DFT results

According to r2SCAN+rVV10, a surface Si atom (bonded to 4 O; 3.1 Å below the adsorbate-free surface's top heavy atom) beside reacted Hf(OiPr)4 (split into C9H21HfO3 (on O) and C3H7O (on Si)) on am-SiO2 with a surface concentration of 4.1 Si-CH3 moieties per nm² (surface concentration Γ = 0.34 nm⁻²) (remark: one small patch, and a learned potential made the glass; other products may be lower) has a shortest bond length Si-O of 1.61 Å and a longest bond length Si-O of 1.63 Å.